We ran SevenNet-0 (machine-learned potential) on In5AlP6 (space group Cm) (-1.5% uniaxial strain along [001]) and found that its average volume per atom is 25 Å³/atom. When MnFeCo$_{2}$ (space group P4/mmm, No. 123) is calculated with DFT-PBE, the average volume per atom is 12 Å³/atom. We ran PBEsol+D3 on cubic perovskite AlBiO3 (space group Pm-3m) (at 5 GPa) and found that its average volume per atom is 10 Å³/atom. When LiAlSn$_{2}$O$_{6}$ (space group P4/mmm, No. 123) is calculated with DFT-PBEsol, the average volume per atom is 13 Å³/atom. When CoNi$_{3}$Si$_{8}$ (space group Pmmm, No. 47) (ε$_{biax}$ = +1.5% in the (001) plane) is calculated with DFT (r2SCAN), the average volume per atom is 13 Å³/atom. When WTiV$_{2}$O$_{8}$ (space group Pm, No. 6) is calculated with SevenNet-0 (machine-learned potential), the average volume per atom is 11 Å³/atom. When TiMoCoAl$_{5}$ (space group P4/mmm, No. 123) is calculated with DFT-PBE, the average volume per atom is 15 Å³/atom. We ran MEAM (force field) on MnFeCo$_{6}$ (space group P4/mmm, No. 123) (ε$_{biax}$ = -0.8% in the (110) plane) and found that its average volume per atom is 11 Å³/atom.